Calculated properties

unsupported 4-cation-layer ZrO2 (111) slab cleaved from the monoclinic P21/c phase, bare surfaces by one-shot HSE06 on r2SCAN+rVV10 orbitals and geometries (remark: not checked against measurements; the k-mesh can miss a band edge) → electron affinity (from the bulk band edge, mean of both faces) 2.65 eV
free-standing HfO2 slab (parent phase: antipolar orthorhombic Pbca, orientation: (100), cation layers: 6), clean surfaces, biaxial strain ε = +3%, indices of the 10.0 × 5.2 × 5.0 Å bulk cell by one-shot HSE06 on r2SCAN+rVV10 orbitals and geometries (remark: not checked against measurements; it may have no barrier to the lower form; only metastable; the k-mesh can miss a band edge) → electron affinity (from the bulk band edge, mean of both faces) 2.89 eV
a free-standing (111) film of 4 cation layers cut from non-polar orthorhombic (Pbcn) Hf0.5Zr0.5O2, indexed on a 4.9 × 5.7 × 5.2 Å cell, Hf and Zr in alternate planes, bare by one-shot HSE06 on r2SCAN+rVV10 orbitals and geometries (remark: not checked against measurements; it may have no barrier to the lower form; only metastable; the k-mesh can miss a band edge) → electron affinity (from the bulk band edge, face with the higher vacuum level) 2.14 eV, electron affinity (from the bulk band edge, face with the lower vacuum level) 2.02 eV